Task: estimate the DFT (LDA) result for Ga4PBi3 [P-43m].
Answer: average DOS within approximately ±0.4 eV of the Fermi level 0.106 states/eV per atom

Task: estimate the DFT (LDA) result for Cd at the Ag position in Ba4Ag2Ga [R-3m] (site fraction 1/8).
Answer: average DOS within approximately ±0.4 eV of the Fermi level 0.775 states/eV per atom

Q: What does DFT-PBEsol give for BaAgO2 [Cmmm] (remark: doubtful: it relaxed to a cell whose proportions differ from the given one's by over 8%)?
A: The average DOS within approximately ±0.4 eV of the Fermi level is 0.222 states/eV per atom, the G_Hill is 50.65 GPa, the isotropic Young's modulus in the Voigt–Reuss–Hill (VRH) scheme is 129.5 GPa, the Poisson's ratio (Hill) is 0.278, the aggregate compressional wave velocity VP is 4.830 km s⁻¹ and the speed of sound (shear waves, polycrystal) is 2.676 km s⁻¹.

Q: What does DFT-r2SCAN give for Ag at the In position in Yb2InGe2 [P4/mbm] (site fraction 1/6) (remark: doubtful: two programs disagree under PBEsol)?
A: The average DOS within approximately ±0.4 eV of the Fermi level is 4.618 states/eV per atom.